Formula & Space group & System & Functional & Remark & Result \\
\hline
SiO2 on Si0.75Ge0.25(110) strained to Si & - & Si atom (bonded to 2 O at 1.60 to 1.62 Å, 1 Cl at 2.03 Å and 1 Si at 2.32 Å; bonded to the added Cl; 1.3 Å into the amorphous SiO2 from the interface) at a Si dangling bond (backed by two O and one Si) with added Cl (charge 0; 1.8 Å into the amorphous SiO2 from the interface) in a stack & r2SCAN ΔSCF on HSE06 geometries & atoms' shifts narrowly missed their lab check; one small model of the interface; the frozen core made Si's shifts 12% too large in test molecules; includes this model's interface dipole & Si 2p core-level shift relative to the mean binding energy inside defect-free Si$_{0.75}$Ge$_{0.25}$ 2.59 eV \\
HfO$_{2}$/SiO$_{2}$ on strained Si$_{0.75}$Ge$_{0.25}$(001) lattice-matched in plane to Si & - & Si atom (bonded to 2 Si at 2.31 to 2.35 Å and 1 Ge at 2.40 Å; 2.4 Å from the defect's centre; 1.7 Å into the Si0.75Ge0.25 from the Si0.75Ge0.25/SiO2 interface at the channel's upper face) at a Si vacancy with added 3 H (charge -1; 3.2 Å into the Si0.75Ge0.25 from the Si0.75Ge0.25/SiO2 interface at the channel's upper face) in a stack & PBEsol ΔSCF on HSE06 geometries & atoms' shifts narrowly missed their lab check; one small model of the interface; the alloy is an ordered stand-in; the frozen core made Si's shifts 12% too large in test molecules & Si 2p core-level shift relative to the mean binding energy inside defect-free Si$_{0.75}$Ge$_{0.25}$ -1.24 eV; ΔE$_{init}$(Si 2p) relative to the mean binding energy inside defect-free Si$_{0.75}$Ge$_{0.25}$ -1.30 eV; Si 2p final-state shift vs. the average peak position in the interior of the pristine Si$_{0.75}$Ge$_{0.25}$ 0.06 eV \\
SiO$_{2}$/Si$_{3}$N$_{4}$ stack & - & Si atom (bonded to 4 N at 1.66 to 1.85 Å; 2.8 Å from the defect's centre; 4.5 Å into the amorphous Si3N4 from the other interface) at a Si dangling bond (backed by three N) with Sb in place of the Si (charge +1; spin moment 1 μB; 6.7 Å into the amorphous Si3N4 from the interface) in a stack & HSE06 ΔSCF & atoms' shifts narrowly missed their lab check; one small model of the interface; the mean of any spin-split line; the frozen core made Si's shifts 12% too large in test molecules & Si 2p binding energy shift relative to the average inside the defect-free amorphous Si$_{3}$N$_{4}$ 0.42 eV \\
zincblende Si$_{0.5}$Ge$_{0.5}$ & F$\bar{4}$3m & Cu$_{\mathrm{Si}}$ defect, an ordered alloy, charge -3, atom: Si with 4 Ge at 2.39 to 2.41 Å, 3.9 Å from the defect & PBEsol ΔSCF on r2SCAN geometries & such values missed their lab check; one k-point can split like atoms by about 0.3 eV; the frozen core may make Si's shifts 10 to 20% too large & Si 2p binding energy shift with respect to the pristine bulk -0.83 eV \\
(111)Si/SiO$_{2}$ structure & - & Si atom (bonded to 4 Si at 2.31 to 2.35 Å; 4.0 Å from the defect's centre; 4.2 Å into the Si from the interface) at a Si vacancy (charge 0; 0.9 Å into the Si from the interface) in a stack & r2SCAN ΔSCF on HSE06 geometries & atoms' shifts narrowly missed their lab check; one small model of the interface; the frozen core made Si's shifts 12% too large in test molecules & Si 2p core-level shift relative to the mean binding energy inside defect-free Si -0.19 eV \\
heterostructure of SiO$_{2}$ on 4H-SiC with (1$\bar{1}$00) substrate orientation & - & Si atom (bonded to 3 O at 1.65 to 1.72 Å; 1.5 Å from the defect's centre; 5.5 Å into the amorphous SiO2 from the interface) at an O vacancy (charge 0; 4.6 Å into the amorphous SiO2 from the interface) in a stack & r2SCAN ΔSCF on HSE06 geometries & atoms' shifts narrowly missed their lab check; one small model of the interface; the frozen core made Si's shifts 12% too large in test molecules; includes this model's interface dipole & Si 2p XPS peak shift toward higher binding energy relative to the mean line inside defect-free 4H-SiC 2.27 eV \\
(001)Si/HfO$_{2}$ structure & - & Si atom (bonded to 4 Si at 2.41 to 2.54 Å; 0.8 Å from the defect's centre; 4.0 Å into the Si from the interface) at a Si vacancy (charge -1; spin moment 1 μB; 4.6 Å into the Si from the interface) in a stack & HSE06 ΔSCF & atoms' shifts narrowly missed their lab check; one small model of the interface; the mean of any spin-split line; atoms move off their sites; the frozen core made Si's shifts 12% too large in test molecules & Si 2p core-level shift relative to the mean binding energy inside defect-free Si 0.30 eV \\
amorphous Al$_{2}$O$_{3}$/amorphous SiO$_{2}$ heterostructure & - & Si atom (bonded to 4 O at 1.59 to 1.64 Å; bonded to the added O; 1.8 Å into the amorphous SiO2 from the interface) at interstitial O (charge 0; 0.4 Å into the amorphous SiO2 from the interface) in a stack & HSE06 ΔSCF & atoms' shifts narrowly missed their lab check; one small model of the interface; includes a wider rearrangement of the stack; atoms move off their sites; a lower structure may be missing; the frozen core made Si's shifts 12% too large in test molecules & Si 2p BE shift vs. the same atom without the defect 0.33 eV \\
Ge (germanium) & - & Li$_{\mathrm{i}}$-Si$_{\mathrm{Ge}}$ associate, at the measured lattice, charge +1, atom: Si with 4 Ge at 2.41 to 2.45 Å and 1 Li at 2.86 Å, part of the defect & HSE06 ΔSCF on r2SCAN geometries & such values missed their lab check; one k-point can split like atoms by about 0.3 eV; the frozen core may make Si's shifts 10 to 20% too large & Si 2p XPS chemical shift vs. Si on the Ge site (q = 0) 0.30 eV \\
Si$_{3}$N$_{4}$/Al$_{0.25}$Ga$_{0.75}$N (polar faces) & - & Si atom (bonded to 1 H at 1.42 Å and 3 N at 1.76 to 1.79 Å; 2.7 Å from the defect's centre; 2.2 Å into the amorphous Si3N4 from the interface at the metal face (0001) of Al0.25Ga0.75N) at interstitial H (charge -1; 0.9 Å into the amorphous Si3N4 from the interface at the metal face (0001) of Al0.25Ga0.75N) in a stack & r2SCAN ΔSCF on HSE06 geometries & atoms' shifts narrowly missed their lab check; one small model of the interface; a bond of the stack has broken; the frozen core made Si's shifts 12% too large in test molecules & Si 2p BE shift vs. the same atom without the defect -1.80 eV \\
Si4O5N2 on Si(001) & - & Si atom (bonded to 2 O at 1.62 to 1.66 Å and 1 N at 1.73 Å; 1.4 Å from the defect's centre; 4.9 Å into the amorphous Si4O5N2 from the other interface) at an O vacancy (charge 0; 4.7 Å into the amorphous Si4O5N2 from the interface) in a stack & HSE06 ΔSCF & atoms' shifts narrowly missed their lab check; one small model of the interface; the frozen core made Si's shifts 12% too large in test molecules; includes this model's interface dipole & Si 2p core-level shift relative to the mean binding energy inside defect-free Si 3.27 eV \\
pseudomorphic Si$_{0.5}$Ge$_{0.5}$ layer on the Si(001) substrate & - & Si atom (bonded to 3 Si at 2.33 to 2.34 Å and 1 Ge at 2.38 Å; 2.6 Å from the defect's centre; 0.7 Å into the Si from the interface) at interstitial H (charge -1; 0.5 Å into the Si from the interface) in a stack & HSE06 ΔSCF & atoms' shifts narrowly missed their lab check; one small model of the interface; the frozen core made Si's shifts 12% too large in test molecules & Si 2p BE shift vs. the same atom without the defect -0.51 eV \\
4H-carborundum & - & N$_{\mathrm{C}}$-Mg$_{\mathrm{Si}}$ associate, 4H polytype, charge -1, on the Si site with 4 C at 1.88 to 1.89 Å and the C site with 4 Si at 1.88 to 1.90 Å, atom: Si with 1 N at 1.82 Å and 3 C at 1.87 to 1.88 Å, 1.8 Å from the defect & r2SCAN ΔSCF & such values missed their lab check; the frozen core may make Si's shifts 10 to 20% too large & Si 2p core-level shift relative to the same site in the perfect crystal 0.26 eV; Si 2p core-level binding energy shift relative to the average over Si sites in the perfect crystal 0.25 eV; Si 2p BE shift due to initial-state effects, relative to the same lattice site in the pristine bulk 0.18 eV; ΔE$_{B}$(Si 2p) due to final-state effects (vs. the same site in the pristine host) 0.08 eV \\
HfSiO$_{4}$ (hafnium(IV) silicate) & I4$_{1}$/amd & Si$_{\mathrm{Hf}}$-B$_{\mathrm{Si}}$ associate, charge -1, atom: Si with 5 O at 1.70 to 1.91 Å, part of the defect & PBEsol ΔSCF on r2SCAN geometries & such values missed their lab check; the frozen core may make Si's shifts 10 to 20% too large & Si 2p binding energy shift with respect to the pristine bulk 1.40 eV \\
α-aluminum(III) oxide & R$\bar{3}$c & Si$_{\mathrm{Al}}$-La$_{\mathrm{Al}}$ associate, charge -1, atom: Si with 3 O at 1.69 to 1.72 Å, part of the defect & HSE06 ΔSCF on r2SCAN geometries & such values missed their lab check; the frozen core may make Si's shifts 10 to 20% too large & Si 2p XPS chemical shift vs. Si on the Al site (q = +1) -3.55 eV \\
Hf0.5Zr0.5O2/SiO2 on Si(001) & - & Si atom (bonded to 1 O at 1.65 Å and 3 Si at 2.37 to 2.49 Å; 1.3 Å from the defect's centre; 0.4 Å into the Si from the Si/SiO2 interface at the channel's upper face) at an O vacancy (charge 0; 0.1 Å into the amorphous SiO2 from the Si/SiO2 interface at the channel's upper face) in a stack & r2SCAN ΔSCF on HSE06 geometries & atoms' shifts narrowly missed their lab check; one small model of the interface; the frozen core made Si's shifts 12% too large in test molecules & Si 2p BE shift vs. the same atom without the defect -0.64 eV \\